Computed values

HSE06 hybrid DFT run on CoLi3F5 (P21) finished: calculated minimum direct energy gap = 5.12 eV, mass density = 3.41 g/cc
r2SCAN meta-GGA run on M-TaNdO4 (remark: 4f levels left out) finished: calculated minimum direct energy gap = 4.80 eV
HSE06 hybrid DFT run on PbIF (P4/nmm) finished: calculated minimum direct energy gap = 2.63 eV
r2SCAN meta-GGA run on NiFeP4 (P21) finished: calculated minimum direct energy gap = 0.62 eV
HSE06 hybrid DFT run on KLiBr2 (Cmc21) finished: calculated minimum direct energy gap = 5.70 eV
HSE06 hybrid DFT run on SbOCl (P21/c) finished: calculated minimum direct energy gap = 3.61 eV
rev-vdW-DF2 run on AsBr5Cl4 (I-4) finished: calculated minimum direct energy gap = 0.39 eV
HSE06 hybrid DFT run on CaCl2F8 (P4/mcc) finished: calculated minimum direct energy gap = 5.44 eV
HSE06 hybrid DFT run on Au2Sr3O6 (Amm2) finished: calculated minimum direct energy gap = 3.46 eV
r²SCAN+rVV10 run on RbCu3Br2Cl2 (C2) finished: calculated minimum direct energy gap = 2.32 eV
r2SCAN meta-GGA run on NaBa2TcH6 (P-3m1) finished: calculated minimum direct energy gap = 1.32 eV
HSE06 hybrid DFT run on anti-Ruddlesden–Popper Ca4As2O finished: calculated minimum direct energy gap = 2.20 eV
HSE06 hybrid DFT run on Mg7H12F2 (P2/m) finished: calculated minimum direct energy gap = 5.31 eV, mass density = 1.70 g/cc, signed distance to the hull of all other phases (positive above) = 6 meV per atom
HSE06 hybrid DFT run on Pb2B2O5 (C2/c) finished: calculated minimum direct energy gap = 3.23 eV
HSE06 hybrid DFT run on CdLi2S2 (P-3m1) finished: calculated minimum direct energy gap = 3.80 eV
HSE06 hybrid DFT run on TiCs2Se3 (Cmcm) finished: calculated minimum direct energy gap = 1.75 eV
HSE06 hybrid DFT run on Al2Pb4O7 (P-3m1) finished: calculated minimum direct energy gap = 3.57 eV, mass density = 7.96 g/cc, signed distance to the hull of all other phases (positive above) = 74 meV per atom
HSE06 hybrid DFT run on ScCuBaSe3 (Cmcm) finished: calculated minimum direct energy gap = 1.75 eV
HSE06 hybrid DFT run on HoTlS2 (R-3m) (remark: 4f levels left out) finished: calculated minimum direct energy gap = 3.22 eV
HSE06 hybrid DFT run on Al2AcLaO6 (P4/mmm) finished: calculated minimum direct energy gap = 5.26 eV, calculated band gap with SOC = 5.14 eV
r2SCAN meta-GGA run on LiCl (P63/mmc) finished: calculated minimum direct energy gap = 6.30 eV; vs experiment: LiCl (NaCl structure, Fm-3m): band gap 9.4 eV
HSE06 hybrid DFT run on ScHg2KO4 (C2/m) finished: calculated minimum direct energy gap = 3.49 eV
HSE06 hybrid DFT run on Sn2ClF3 (P213) finished: calculated minimum direct energy gap = 4.52 eV, calculated band gap with SOC = 4.46 eV
HSE06 hybrid DFT run on Sn2ThO4 (I4/mmm) finished: calculated minimum direct energy gap = 2.28 eV, mass density = 7.46 g/cc, signed distance to the hull of all other phases (positive above) = 75 meV per atom